Crystal  Symmetry  Theory  Remark  Enthalpy of mixing ΔH_mix from the P-62m end members YCuIn and YCuAl [meV atom⁻¹]
Al1 Cu3 In2 Y3  Amm2  DFT-HSE06  doubtful: it includes the strain energy of another functional's geometry  2.025